When MgO2 [I4/mcm] is calculated with r²SCAN+rVV10, the magnetization M is 0.00 μ_B/atom.